Calculated properties

| Compound | Theory | Shortest distance to an W atom at the transition state of the lowest-barrier hop [Å] | Height above the topmost atom of the clean surface at the saddle point of the lowest-barrier hop [Å] | Bader charge in the transition state (TS) of the easiest hop [e] | abs(ms) of the adatom from Hirshfeld partitioning, saddle point of the lowest-barrier hop [μ_B] |
|---|---|---|---|---|---|
| Pt/W(110) (single adatom, 1.5% biaxial compression) | r²SCAN+rVV10 | 2.47 | 2.03 | -0.74 | 0.00 |